Calculated properties

With r²SCAN, we obtain for the (10-11) surface plane of Sc6InGa in P-6m2 a surface energy of 1.38 J/m2.

Calculations on the (10-1) surface of Y11AgTa4O28 in P2 with r²SCAN yield a surface energy of 1.00 J/m2.

With r²SCAN, we obtain for the (20-3) surface plane of Zr3O3N2 in Cm a surface energy of 1.20 J/m2.

With r²SCAN, we obtain for the (110) surface plane of Cu3Ta4O12 in Im-3 a surface energy of 1.29 J/m2.

With r2SCAN+U+rVV10, we obtain for the (110) surface plane of CuMg2O3 in P4/nmm a surface energy of 1.09 J/m2.

Calculations on the (001) surface plane of VIr4Zn3 in Pmmn with r²SCAN yield a surface energy of 1.90 J/m2.

With r²SCAN, we obtain for the (111) surface plane of Ta5Zn in Cmmm a surface energy of 2.56 J/m2.

With r²SCAN, we obtain for the (001) surface plane of LuY9Co8Al6 in Pm a surface energy of 1.24 J/m2.

With r²SCAN, we obtain for the (010) surface plane of CaYAlTiO6 in Pc a surface energy of 1.41 J/m2.

Calculations on the (221) surface plane of SnGe3O8 in Cmmm with r²SCAN yield a surface energy of 1.30 J/m2.

With r²SCAN, we obtain for the (001) surface plane of Ta2Nb3C4 in C2/m a surface energy of 2.48 J/m2.

With r2SCAN+rVV10, we obtain for the (210) surface plane of CuAlS2 in Pna21 a surface energy of 0.80 J/m2.

With r2SCAN+rVV10, we obtain for the (101) surface plane of Zn2AsCl in I-42d a surface energy of 0.44 J/m2.

With r²SCAN, we obtain for the (211) surface of Ag3Pb2Ge3P6 in I-43m (remark: may be polar) a surface energy of 0.79 J/m2.

Calculations on the (010) surface plane of ZrSi in Pnma with r²SCAN yield a surface energy of 1.84 J/m2.

Calculations on the (001) surface plane of Tb3Cu3AlSi2 in Cmc21 with r²SCAN yield a surface energy of 1.63 J/m2.